breaking of the V-O bond in a cluster model of V2O5, VO(OH)2-OVO(OH)2, on reaction with OH⁻ in the aqueous phase, 3 extra explicit H2O, [etchant] = 1 M, hydrolysis pathway by r2SCAN-D4/SMD//B3LYP-D4 (remark: this method missed its lab check; the metal has fewer neighbors than in many solids, so may react far more easily than its film; the metal may hold too few waters; ωB97M-V's barriers on metals are below measured ones; forms with a further bridge, which can be much lower, were left out) -> activation free energy at 25 °C (largest rise from the reactants or any earlier minimum) 45.2 kJ/mol, log10 k (Eyring, per bond, k in s⁻¹, 25 °C, 1 M etchant) 4.9
aqueous oxidation of the Si-Si bond of SiH(SiH3)2-SiH3 (a cluster model of silicon) by H2O2 with F⁻, nonconcerted oxidation, 3 additional explicit H₂O, 1 M preformed etchant complex by ωB97M-V/C-PCM//B3LYP-D4 (remark: this method missed its lab check) -> activation free energy at 25 °C (largest rise from the reactants or any earlier minimum) 104.9 kJ/mol, base-10 logarithm of the per-bond Eyring rate in s⁻¹ at 25 °C and a pre-associated etchant concentration of 1 mol L⁻¹ -5.6